Computed values

Task: estimate the PBEsol on rescaled r2SCAN geometries result for an isolated 1.86 nm thick (111) slab of copper (Cu) (Fm-3m, #225) (slab of 9 atomic layers, ordered O adlayer (9 atoms/nm²) on the top surface) (remark: not checked against measurements).
Answer: E_ads per O atom (vs. ½ O2, negative = exothermic, ZPE excluded) -1.13 eV

Task: estimate the DFT (r2SCAN) result for an isolated 1.82 nm thick (110) slab of nickel monoaluminide (NiAl) (Pm-3m, #221) (slab of 9 atomic layers, ordered O adlayer (8.6 atoms/nm²) on the top surface) (remark: not checked against measurements).
Answer: E_ads per O atom (vs. ½ O2, negative = exothermic, ZPE excluded) -3.66 eV

Q: What does DFT (r2SCAN) give for an isolated 1.18 nm thick (001) slab of niobium arsenide (NbAs) (I41md, #109) (8 atomic layers thick, inequivalent surfaces, Nb-terminated top covered by an ordered oxygen overlayer at 8.3 atoms nm⁻²) (remark: not checked against measurements; for the clean film: magnetic here, unlike the bulk, perhaps spuriously)?
A: The E_ads per O atom (vs. ½ O2, negative = exothermic, ZPE excluded) is -4.07 eV.